DFT results

With DFT-r2SCAN, we obtain for V8O [I4/mmm] a net moment of 0.00 μB per atom.
Calculations on Pb₉(ClO₄)₂F₁₆ [R3̄, rhombohedral] with r2SCAN+rVV10 yield a computed band gap of 5.23 eV.